Simulation summary

r²SCAN predicts that tetragonal ScTiAs (I4/mmm) has a net magnetization of 0.0 Bohr magnetons per atom.
r²SCAN predicts that orthorhombic AgCrTiSe4 (Ima2) has a main component V_zz of the EFG tensor at Ti of 1.24 ×10²¹ V/m², an EFG asymmetry parameter η at the Ti site of 0.88, a magnitude of e²qQ/h at the Ti site of 7.40 MHz and a highest Ti NQR frequency of 1.45 MHz.
r2SCAN+rVV10 predicts that rhombohedral Rb3Tl4InI8 (R-3m) has a magnitude of e²qQ/h at the In site of 7.90 MHz and a highest In NQR frequency of 1.32 MHz.
r2SCAN+U+rVV10 gives triclinic TlMoBr5 (P-1) a hole effective mass m_h* at 14° from [010] of 1.4 m₀, a valence-band hole effective mass at an angle of 14° to the reciprocal axis c* of 3.2 m₀ and a m_h* (17° from a) of 7.0 m₀.
r2SCAN+rVV10 predicts that hexagonal tribromoborane (P6_3/m) has a m_h (∥ ab) of 1.9 m₀.
r²SCAN gives tetragonal RhIr2Pt (P4mm) an avg. Im ε_inter for λ from 800 to 2500 nm of 94.
r²SCAN gives tetragonal Cs4Sr3F10 (I4/mmm) a m_h (∥ ab) of 42 m₀.
r²SCAN gives Li2TaNbOs2Si2 (P-4m2) an electron eff. mass (ab plane) of 0.34 m₀ and an electron effective mass along c of 0.32 m₀.
r²SCAN gives TaNb2In (Cmmm) a magnitude of e²qQ/h at the Nb site of 38.1 MHz, a highest Nb NQR frequency of 6.08 MHz, a main component V_zz of the EFG tensor at In of -12.0 ×10²¹ V/m², an EFG asymmetry parameter η at the In site of 0.05, a magnitude of e²qQ/h at the In site of 224 MHz and a highest In NQR frequency of 37.3 MHz.
r²SCAN predicts that tetragonal ScHf2Zn (I4/mmm) has a lightness in the CIE L*a*b* color space of 77, an a* coordinate in CIELAB color space of -2, a CIELAB b* of 5 and a C* of 5.
r²SCAN gives tetragonal Cr2CoIr (P4/mmm) a Cr 3d partial density of states at the Fermi level per eV per Cr atom of 0.82, a Co 3d partial density of states at the Fermi level per eV per Co atom of 0.97 and an Ir 5d partial density of states at the Fermi level per eV per Ir atom of 0.68.
r2SCAN+U+rVV10 gives monoclinic NaMnCl4 (C2/c) an electron mass 5° off the a-axis of 2.5 m₀, an effective mass of electrons along the crystallographic b axis of 14 m₀ and an electron effective mass in a direction tilted 5 degrees from the perpendicular to the ab plane of 28 m₀.